Calculated properties

When trigonal ScTa6Nb2 in P-3m1 is calculated with PET-OMat-S (machine-learned potential), the Hill-averaged shear modulus G_H is 39.49 GPa, the Young's modulus E in the Hill approximation is 109.2 GPa, the elastic tensor component C11 is 211.8 GPa, the elastic tensor component C12 is 140.6 GPa, the elastic tensor component C13 is 121.6 GPa and the elastic tensor component C33 is 201.7 GPa.
We ran SevenNet-0 (machine-learned potential) on FeCoNi5 in Imm2 and found that its Hill-averaged shear modulus G_H is 60.38 GPa, its Young's modulus E in the Hill approximation is 162.7 GPa, its ν_VRH is 0.348, its speed of sound (longitudinal, polycrystalline) is 5.404 km/s, its S-wave velocity of the polycrystalline material is 2.611 km/s and its Debye characteristic temperature from elastic data is 393.6 K.
When Pd5CuIn4 in P4/mmm is calculated with PET-OMat-S (machine-learned potential), the Hill-averaged shear modulus G_H is 28.07 GPa, the Young's modulus E in the Hill approximation is 77.85 GPa, the elastic tensor component C11 is 126.3 GPa, the elastic tensor component C12 is 108.8 GPa, the elastic tensor component C13 is 105.3 GPa and the elastic tensor component C33 is 138.6 GPa.
We ran PET-MAD-S 1.6 (machine-learned potential) on tetragonal La2Pt2Pd2P3 in I-4m2 and found that its Hill-averaged shear modulus G_H is 43.73 GPa, its Young's modulus E in the Hill approximation is 117.3 GPa, its elastic tensor component C11 is 189.7 GPa, its elastic tensor component C12 is 94.11 GPa, its elastic tensor component C13 is 84.62 GPa and its elastic tensor component C33 is 201.9 GPa.